gas-phase dissociative electron attachment e⁻ + phenol → C6H5O⁻ (SMILES Oc1[c]cccc1) + H by ωB97M-V//ωB97X-D3(BJ) (remark: not checked against measurements) => thermochemical threshold energy at 0 K 3.11 eV
gas-phase ion-pair formation e⁻ + SbH2(OMe) → SbH(OMe)⁺ + H⁻ + e⁻ by PBE0-D3(BJ)//ωB97X-D3(BJ) (remark: not checked against measurements) => thermochemical threshold energy at 0 K 9.81 eV
gas-phase dissociative electron attachment e⁻ + Mo(dmae) → Mo + dmae⁻, dmae: 2-dimethylaminoethoxo by B2GP-PLYP-D3(BJ)//ωB97X-D3(BJ) (remark: not checked against measurements) => thermochemical threshold energy at 0 K 1.72 eV
the gas-phase dissociative ionization e⁻ + BH(AsH3) → BH + AsH3⁺ + 2 e⁻ by CCSD(T)//ωB97X-D3(BJ) (remark: not checked against measurements; a ground state's spin is unsure; a species has a lower, rearranged form; the neutral has a lower form) => thermochemical threshold energy at 0 K 9.87 eV
gas-phase dissociative ionization e⁻ + BMe(NMe2) → B(NMe2) + CH3⁺ + 2 e⁻ by CCSD(T)//ωB97X-D3(BJ) (remark: not checked against measurements) => thermochemical threshold energy at 0 K 12.61 eV
Rh(CO)(NO)⁺ + CO + 2e⁻ channel in electron ionization of gas-phase Rh(CO)2(NO) by B2GP-PLYP-D3(BJ)//ωB97X-D3(BJ) (remark: not checked against measurements; the double hybrid and the other functionals disagree; spin-contaminated) => thermochemical threshold energy at 0 K 10.46 eV
CF3⁻ formation by electron attachment to gas-phase CF3Br with loss of a neutral bromine atom by PBE0-D3(BJ)//ωB97X-D3(BJ) (remark: not checked against measurements) => thermochemical threshold energy at 0 K 1.42 eV
the gas-phase dissociative ionization e⁻ + Ru(CO)(PF3) → Ru(CO)⁺ + PF3 + 2 e⁻ by ωB97M-V//ωB97X-D3(BJ) (remark: not checked against measurements; unsure, as CCSD(T) disagrees; a ground state's spin is unsure) => thermochemical threshold energy at 0 K 8.90 eV
gas-phase dissociative ionization e⁻ + WOCl4(NCMe) → WCl4(NCMe)⁺ + O + 2 e⁻, NCMe: acetonitrile by r²SCAN-D4//ωB97X-D3(BJ) (remark: not checked against measurements) => thermochemical threshold energy at 0 K 13.21 eV
the gas-phase dissociative ionization e⁻ + TiCpMe2 → TiMe2 + Cp⁺ + 2 e⁻ by CCSD(T)//ωB97X-D3(BJ) (remark: not checked against measurements) => thermochemical threshold energy at 0 K 12.83 eV
gas-phase dissociative electron attachment e⁻ + Ge(vinyl)2 → Ge(vinyl)⁻ + C2H3 by CCSD(T)//ωB97X-D3(BJ) (remark: not checked against measurements) => thermochemical threshold energy at 0 K 2.16 eV
the gas-phase dissociative ionization e⁻ + InF2(NH2) → InF2⁺ + NH2 + 2 e⁻ by CCSD(T)//ωB97X-D3(BJ) (remark: not checked against measurements) => thermochemical threshold energy at 0 K 11.96 eV
dissociative electron ionisation of an isolated SnF2Br2 molecule giving neutral SnF2Br, Br⁺ and 2 outgoing electrons by r²SCAN-D4//ωB97X-D3(BJ) (remark: not checked against measurements) => thermochemical threshold energy at 0 K 14.79 eV
dissociative electron capture by Te(NH2) to form Te + NH2⁻ in the gas phase by r²SCAN-D4//ωB97X-D3(BJ) (remark: not checked against measurements) => thermochemical threshold energy at 0 K 1.64 eV
electron-induced dipolar dissociation of gaseous NbO(OH) into O⁻ and Nb(OH)⁺ by ωB97M-V//ωB97X-D3(BJ) (remark: not checked against measurements) => thermochemical threshold energy at 0 K 12.38 eV
the gas-phase dissociative electron attachment e⁻ + WO2S → WOS⁻ + O by PBE0-D3(BJ)//ωB97X-D3(BJ) (remark: not checked against measurements) => thermochemical threshold energy at 0 K 3.97 eV
gas-phase ion-pair formation e⁻ + RuCpEt(CO)2 → RuCp(CO)2⁻ + C2H5⁺ + e⁻ by r²SCAN-D4//ωB97X-D3(BJ) (remark: not checked against measurements) => thermochemical threshold energy at 0 K 8.47 eV
gas-phase ion-pair formation e⁻ + SiMe3 → SiMe2⁺ + CH3⁻ + e⁻ by B2GP-PLYP-D3(BJ)//ωB97X-D3(BJ) (remark: not checked against measurements) => thermochemical threshold energy at 0 K 10.37 eV
gas-phase dissociative ionization e⁻ + Ni(CO)3(PMe3) → Ni(CO)3⁺ + PMe3 + 2 e⁻ by PBE0-D3(BJ)//ωB97X-D3(BJ) (remark: not checked against measurements; the double hybrid and the other functionals disagree) => thermochemical threshold energy at 0 K 9.31 eV
the gas-phase ion-pair formation e⁻ + Ir(iPr-amd)(CO)2 → Ir(iPr-amd)(CO)⁻ + CO⁺ + e⁻, iPr-amd: N,N'-diisopropylacetamidinato by PBE0-D3(BJ)//ωB97X-D3(BJ) (remark: not checked against measurements) => thermochemical threshold energy at 0 K 15.81 eV
gas-phase dissociative ionization e⁻ + BMe2(OMe) → BMe(OMe)⁺ + CH3 + 2 e⁻ by B2GP-PLYP-D3(BJ)//ωB97X-D3(BJ) (remark: not checked against measurements) => thermochemical threshold energy at 0 K 9.90 eV
the gas-phase ion-pair formation e⁻ + Ir(CO)4 → Ir(CO)3⁻ + CO⁺ + e⁻ by r²SCAN-D4//ωB97X-D3(BJ) (remark: not checked against measurements) => thermochemical threshold energy at 0 K 12.76 eV
the gas-phase dissociative electron attachment e⁻ + Si(SiH3)3 → Si(SiH3)2⁻ + SiH3 by PBE0-D3(BJ)//ωB97X-D3(BJ) (remark: not checked against measurements) => thermochemical threshold energy at 0 K 0.65 eV
gas-phase dissociative electron attachment e⁻ + SiMe3Et → SiMe3⁻ + C2H5 by PBE0-D3(BJ)//ωB97X-D3(BJ) (remark: not checked against measurements) => thermochemical threshold energy at 0 K 2.86 eV
the gas-phase dissociative electron attachment e⁻ + IrCp(CO)(py) → Ir(CO)(py)⁻ + Cp, py: pyridine by B2GP-PLYP-D3(BJ)//ωB97X-D3(BJ) (remark: not checked against measurements; a ground state's spin is unsure) => thermochemical threshold energy at 0 K 2.54 eV
gas-phase dissociative ionization e⁻ + TaCl4(dmp) → TaCl4⁺ + dmp + 2 e⁻, dmp: 3-dimethylaminopropyl by ωB97M-V//ωB97X-D3(BJ) (remark: not checked against measurements) => thermochemical threshold energy at 0 K 10.46 eV
gas-phase ion-pair formation e⁻ + 4-ClC6H4NH2 → C6H5ClN⁺ (SMILES [NH]c1ccc(Cl)cc1) + H⁻ + e⁻, parent molecule: 4-chloroaniline by B2GP-PLYP-D3(BJ)//ωB97X-D3(BJ) (remark: not checked against measurements) => thermochemical threshold energy at 0 K 11.13 eV
gas-phase dissociative electron attachment e⁻ + ZrCpH2 → ZrCpH⁻ + H by PBE0-D3(BJ)//ωB97X-D3(BJ) (remark: not checked against measurements; a ground state's spin is unsure) => thermochemical threshold energy at 0 K 2.20 eV
the gas-phase dissociative electron attachment e⁻ + BrO2 → BrO + O⁻ by ωB97M-V//ωB97X-D3(BJ) (remark: not checked against measurements) => thermochemical threshold energy at 0 K 0.43 eV
the gas-phase dissociative ionization e⁻ + AlMe(nBu) → Al(nBu) + CH3⁺ + 2 e⁻ by ωB97M-V//ωB97X-D3(BJ) (remark: not checked against measurements) => thermochemical threshold energy at 0 K 11.57 eV
the gas-phase ion-pair formation e⁻ + As(OH)2 → As(OH)⁺ + OH⁻ + e⁻ by CCSD(T)//ωB97X-D3(BJ) (remark: not checked against measurements) => thermochemical threshold energy at 0 K 10.15 eV
gas-phase reaction e + GaH3(AsH3) → GaH3⁺ + AsH3 + 2e (dissociative ionization, cation as a weakly bound fragment complex) by r²SCAN-D4//ωB97X-D3(BJ) (remark: not checked against measurements) => thermochemical threshold energy at 0 K 10.58 eV